r2SCAN+rVV10 with HSE06 band edges run on cubic BaSe(100) on a cubic Si(100) substrate, fit 2 finished: valence offset (film less substrate) = -1.79 eV, conduction offset (film less substrate) = -0.242 eV
r2SCAN+rVV10 with HSE06 band edges run on monoclinic InNbO₄(110) on a cubic PbSe(110) substrate finished: valence offset (film less substrate) = -3.34 eV, conduction offset (film less substrate) = 1.22 eV